DFT results

Crystal; System; Functional; Remark; Result
reaction Ru(CH3C(O)CHC(CH2)O)(acac)(CO)2* → Ru(acac)(CO)2* + CH3C(O)CHC(CH2)O* on Ru(10-11); acac: acetylacetonate; r2SCAN+rVV10//rev-vdW-DF2; this method puts whole depositions too far uphill; ΔE of reaction with adsorbates at infinite separation -0.94 eV
a-SiO2 with Si-CH3 species at an areal density of 4.1 nm⁻²; etch step (*O)3Si(CH3) + HF(g) → (*O)3SiF + CH4(g) (HF replacing CH3), Si center with bond distances of 1.61, 1.64 and 1.66 Å to O and 1.84 Å to C before reaction, 1.84 Å bond cleaved, 1.45 nm² simulation cell; HSE06-D3(BJ)//r2SCAN+rVV10 with a CCSD(T) cluster correction; "not checked against measurements; may include the release of crowding strain; one patch of a glass that a learned potential made; one site of one small amorphous model"; "overall reaction energy (isolated reactants to isolated products) -1.67 eV; ΔE (separated reactants → adsorbed products) -1.79 eV; desorption energy E_des of the volatile product 0.12 eV"
Mo(111): cyclo[C(CH2CH3)CH2CH2CH2CHCH]* → cyclo[C(CH2CH3)CH2CH2CHCHCH]* + H*; -; optB88-vdW//rev-vdW-DF2; not checked against measurements; ΔE of reaction with adsorbates at infinite separation -0.46 eV
*WOF4 → *WF4 + *O over W(110); -; optB88-vdW//rev-vdW-DF2; this method puts whole depositions too far uphill; ΔE of reaction with adsorbates at infinite separation -0.94 eV
unmodified β-Ga2O3(010) surface; ligand transfer O* + SF4 → O-SF3* + F*, which hands F to a top Ga atom (originally bonded to 3 O), 1.37 nm^2 surface supercell; RPBE//r2SCAN+rVV10; "not checked against measurements; the surface is metastable, as it has a lower form"; ΔE_rxn (separated reactants → product) -1.07 eV
dissociation AlH2(Me-amd)* → AlH2* + Me-amd* on the Ir(111) surface; Me-amd: N,N'-dimethylacetamidinate; rev-vdW-DF2; "this method puts whole depositions too far uphill; a bond is so stretched that an adsorbate may be little more than its pieces"; ΔE of reaction with adsorbates at infinite separation 0.41 eV
CHNC(CH3)NC* + O* → CNC(CH3)NC* + OH* on Rh(111); -; r2SCAN+rVV10//rev-vdW-DF2; "not checked against measurements; the slab's lower magnetic state isn't used"; ΔE of reaction with adsorbates at infinite separation -0.10 eV
RhCl3(a) + SiCl3(a) → RhCl2(a) + SiCl4(a) step at the silicon-terminated (011) plane of the MnP-type phase of RhSi (indexed with b < a < c); -; rev-vdW-DF2; this method puts whole depositions too far uphill; ΔE of reaction with adsorbates at infinite separation 0.51 eV
reaction Me-amd* → CH3CNCH3* + CH3N* on Al-terminated θ-CuAl2(001); Me-amd: N,N'-dimethylacetamidinate; r2SCAN+rVV10//rev-vdW-DF2; not checked against measurements; ΔE of reaction with adsorbates at infinite separation -0.67 eV
bare cubic TaN(100), distorted; reaction H2 → H* + H* (with one H going to the surface's N), 1.54 nm² cell; optB88-vdW//r2SCAN+rVV10; "not checked against measurements; a structure isn't fully relaxed; its electronic state is in doubt; the ideal slab's distortion is peculiar to this cell"; reaction energy from the separated reactants to the adsorbed products -0.34 eV
surface decomposition of WOCl3* to WCl3* + O* on the Si termination of tetragonal-phase WSi2(112); -; r2SCAN+rVV10//rev-vdW-DF2; "this method puts whole depositions too far uphill; the surface itself rearranges"; ΔE of reaction with adsorbates at infinite separation -1.19 eV
reaction Al(N(CH3)2)3* → Al(N(CH3)2)2* + N(CH3)2* on Al-terminated γ-TiAl(110); -; rev-vdW-DF2; this method puts whole depositions too far uphill; ΔE of reaction with adsorbates at infinite separation -0.35 eV
Co(CH2CHCH)(CO)3(a) → Co(CO)3(a) + CH2CHCH(a) on the cobalt (0001) surface; -; r2SCAN+rVV10//rev-vdW-DF2; "this method puts whole depositions too far uphill; its magnetic state may differ from rev-vdW-DF2's; a ligand is bound by another atom than usual"; ΔE of reaction with adsorbates at infinite separation -0.29 eV
reaction cyclo[CH2CH2CHCHCH]* → CpH* + H* on Si-terminated tetragonal MoSi2(112); -; optB88-vdW//rev-vdW-DF2; "not checked against measurements; the surface itself rearranges"; ΔE of reaction with adsorbates at infinite separation -0.26 eV
amorphous Si3N4 with 4.3 NH2 and 4.3 NH per 100 Å² of surface; reaction N-H* + SiHCl3 → N-SiHCl2* + HCl, simulation cell cross-section 1.16 nm²; optB88-vdW//r2SCAN+rVV10; "not checked against measurements; its edge-sharing tetrahedra may be unusually reactive; one patch of a glass that a learned potential made; the adsorbed by-product has given its proton to another atom; the slab has a lower form"; "reaction energy from the separated reactants to the adsorbed products -1.01 eV; energy required to desorb the gaseous product 0.81 eV"
the reaction TaCp(CO)4* → TaCp(CO)3* + CO* on Si-terminated TaSi2(10-12); -; rev-vdW-DF2; "this method puts whole depositions too far uphill; the surface itself rearranges"; ΔE of reaction with adsorbates at infinite separation -1.70 eV
HCN* → CH* + N* on Al/Co-terminated CoAl(110); -; r2SCAN+rVV10//rev-vdW-DF2; "not checked against measurements; the slab's lower magnetic state isn't used"; ΔE of reaction with adsorbates at infinite separation 0.00 eV
cyclo[C(CCH2)CCHCHCH]* → cyclo[C(CCH)CCHCHCH]* + H* on Al/Ni-terminated NiAl(110); -; RPBE//rev-vdW-DF2; not checked against measurements; ΔE of reaction with adsorbates at infinite separation 0.18 eV
SiCl2N(CH3)2* dissociation into SiClN(CH3)2* and Cl* on the Si-terminated C49-TiSi2(021) surface (a < c < b); -; r2SCAN+rVV10//rev-vdW-DF2; not checked against measurements; ΔE of reaction with adsorbates at infinite separation -0.78 eV
the reaction TaF2* + H* → TaF* + HF* on Al-terminated Al3Ta(110); -; rev-vdW-DF2; this method puts whole depositions too far uphill; ΔE of reaction with adsorbates at infinite separation 1.55 eV
amorphous HfO2 with 6.7 OH/nm²; "reaction O-H* + HfCpCl3 → O-Hf(C5H5)Cl2* + HCl (HfCpCl3 = trichloro(cyclopentadienyl)hafnium) at a full inhibitor layer of bis(dimethylamino)dimethylsilane (bound by SiMe2(NMe2)2 + H* → SiC4H12N* + C2H7N; 1.7 per nm²), less one molecule per cell,, simulation cell cross-section 1.19 nm²"; optB88-vdW//r2SCAN+rVV10; "not checked against measurements; one patch of a glass that a learned potential made"; reaction energy from the separated reactants to the adsorbed products -1.00 eV
clean silicon (001) 2×1 surface with one phosphorus atom just beneath the site; reaction BH3(g) → BH2* + H* (dissociative adsorption) at the two atoms of one dimer (bare Si and bare Si), periodic surface cell, 2.36 nm²; RPBE//r2SCAN+rVV10; not checked against measurements; reaction energy ΔE, separated reactants → product -1.59 eV
Cu native-oxide surrogate, Cu2O(100) with 5.6 bridging OH per square nanometer; "reaction [C4H12NSi]* + Ru(tmm)(CO)3 → [C4H12NSi]Ru(tmm)(CO)2* + CO (Ru(tmm)(CO)3 = tricarbonyl(trimethylenemethane)ruthenium) at a full inhibitor layer of bis(dimethylamino)dimethylsilane (bound by SiMe2(NMe2)2 + H* → SiC4H12N* + C2H7N; 1.4 per nm²), simulation cell cross-section 1.43 nm²"; rev-vdW-DF2//r2SCAN+rVV10; not checked against measurements; "reaction energy from the separated reactants to the adsorbed products 0.69 eV; overall reaction energy, separated reactants to separated products 0.92 eV"
the reaction cyclo[C(CH2CH3)(SiH2)CHCHCHCH]* → cyclo[C(CH2CH3)(SiH)CHCHCHCH]* + H* on Si-terminated NiSi2(111); -; RPBE//rev-vdW-DF2; not checked against measurements; ΔE of reaction with adsorbates at infinite separation -0.30 eV